r2SCAN+rVV10 predicts that one H2O molecule in low-density non-crystalline SiO2 (single-cell bottleneck in a ring containing 7 silicon and 7 oxygen atoms, center-to-nearest-atom distance 2.38 Å in the pristine glass, closest approach 1.89 Å between H and O, evaluated at the transition state) (remark: the glass is a bond-switching model; one of the path's saddles is unconfirmed, so the barrier may be too low; a lower path may be missing) has a highest harmonic frequency of the guest (host atoms fixed) of 3880 1/cm, an ω_harm of the guest (2nd highest mode, fixed host) of 3750 1/cm, a 3rd highest harmonic frequency of the guest (host atoms fixed) of 1580 1/cm, a rigid-host harmonic frequency ω of guest mode 4 (in descending order of frequency) of 490 1/cm, a rigid-host harmonic frequency ω of guest mode 5 (in descending order of frequency) of 350 1/cm and a rigid-host harmonic frequency ω of guest mode 6 (in descending order of frequency) of 270 1/cm.
r2SCAN ΔSCF on r2SCAN+rVV10 geometries gives a C atom (bonded to O and S, and to Si of the surface) of intact adsorbed COS on bare Pnma-NiSi(010) (shortest cell edge along b) (at a coverage of 0.89/nm²) (remark: its lab check passed, but had no case like this; the thin slab distorts; the surface is metastable, as it has a lower form) a binding energy of the C 1s photoemission line (zero at the Fermi level, calibrated using one measured line) of 284.86 eV.
HSE06 + Boltzmann transport with a constant mean free path predicts that BaZnGe (P63/mmc) (r2SCAN structure) (remark: the same calculation in r2SCAN missed its lab check; the mean Hall coefficient's sign depends on the scattering that is assumed; so anisotropic that a polycrystal's value can lie far from the mean) has a low-field ordinary Hall constant at 295 K for a field applied along the a direction (positive if hole-like) of -42.9 ×10⁻¹⁰ m³/C, a weak-field ordinary Hall constant at 295 K for a c-axis field (positive if hole-like) of 17.4 ×10⁻¹⁰ m³/C and a low-field ordinary Hall constant at 295 K, averaged over field directions (positive if hole-like) of -22.8 ×10⁻¹⁰ m³/C.
rev-vdW-DF2 gives CH3CHCH3 adsorbed on Al-terminated Al3Ti(110) a nearest surface Al distance from adsorbate C of 2.05 Å and a d_C–C of the adsorbed species of 1.53 Å.
r²SCAN gives an O atom (bonded to 2 In and 1 Zn; 2.69 Å from the defect) at interstitial H (charge -1; as H on metal; nearest metals In at 1.8 Å, In at 2.1 Å, Zn at 2.2 Å, Zn at 2.8 Å and Ga at 3.0 Å) in amorphous indium gallium zinc oxide with an atomic ratio of In:Ga:Zn = 4:1:1 (remark: such values missed their lab check; a learned potential made the glass; the structure isn't a minimum in HSE06; usually not the lowest form at this charge) a NQCC C_Q for ¹⁷O of 4.71 MHz and an electric-field-gradient (EFG) asymmetry η of 0.56.
r2SCAN-D4//ωB97X-D3(BJ) predicts that the gas-phase dissociative ionization e⁻ + SiMe3(NiPr2) → SiMe3⁺ + NiPr2 + 2 e⁻ (remark: not checked against measurements) has a thermochemical onset at 0 K of 9.83 eV.
DD-PBE0 on HSE06 geometries gives the complex formed by O-site N and O-site N (N_O–N_O) in bixbyite indium oxide (Ia-3) (charge +1, spin 1/2, about C2 symmetry, nucleus: In with 5 O at 2.11 to 2.24 Å and 1 N at 2.30 Å, 2.3 Å from the atom with the most spin, mean of 2 alike) a ¹¹⁵In nuclear quadrupole coupling constant of -114 MHz and a Voronoi spin population of the atom of 0.002 electrons.
RPBE//rev-vdW-DF2 gives Al(CH3)2Cp adsorbed on Al-terminated γ-TiAl(110) (remark: the same calculation in rev-vdW-DF2 missed its lab check; some starts fell apart, so it may be short-lived) a formation energy (against Al(CH3)2Cp(g)) of 0.12 eV and an energy of formation from Al(s), CH4(g) and H2(g) of 7.93 eV.